Calculated properties

When Mn2 Pd8 S1 (P4/mmm) is calculated with r2SCAN, the Mn 3d orbital occupancy per atom is 5.4, the band center ε_3d − E_F of occupied Mn states is -2.89 eV, the Pd 4d orbital occupancy per atom is 9.3, the band center ε_4d − E_F of occupied Pd states is -2.78 eV, the S 3p orbital occupancy per atom is 4.3 and the band center ε_3p − E_F of occupied S states is -6.21 eV. We ran r2SCAN on As2 Mg2 Pd5 (P4/mmm) and found that its ε″ (interband, 3 eV) is 8.9 and its ε″ (interband, 5 eV) is 6.1. We ran r²SCAN+rVV10 on K2UTiTe4 (P2/m) and found that its m(U) is 2.49 μB and its m(Ti) is 1.32 μB. When K3CdNi2F9 (P-3m1) is calculated with r²SCAN+U, the average Bader charge of K is 0.90 e, the average Bader charge of Cd is 1.50 e, the average Bader charge of Ni is 1.49 e and the average Bader charge of F is -0.80 e. When C18H13NO (C2/c) is calculated with r²SCAN with spin–orbit coupling, the band gap E_g including spin-orbit coupling (r2SCAN) is 2.57 eV. We ran r²SCAN+U+rVV10 on Ti3SeCl7 (P3) and found that its Curie-Weiss temperature θ_CW is 89 K. We ran r2SCAN on Co2 P1 Pd1 (Cmcm) and found that its shortest Co–P bond length is 2.22 Å and its shortest Pd–P bond length is 2.37 Å. We ran r²SCAN shifted to the HSE06 gap on BaRuIrO6 (P312) and found that its long-wavelength limit of the optical refractive index n_∞ is 2.75, its high-frequency dielectric constant is 7.54, its n at 589 nm is 4.38, its optical birefringence (λ → ∞) is 0.753, its Δn(589 nm) is 1.870 and its lowest photon energy with direct absorption coefficient α_dir ≥ 1 μm⁻¹ is 2.01 eV.